Computed values

Crystal  Symmetry  Functional  Near-Fermi-level density of states (DOS, window half-width ≈ 0.2 eV) [states/eV per atom]  Free-carrier plasma energy averaged over all directions [eV]  Drude ħω_p (ab-plane component) [eV]  ħω_p,c [eV]  (ρλ)_avg over directions [10⁻¹⁶ Ω m²]  in-plane ρλ product [10⁻¹⁶ Ω m²]
CaGe₂Pt₂  #139  DFT-r2SCAN  0.468  5.594  5.691  5.395  11.18  10.30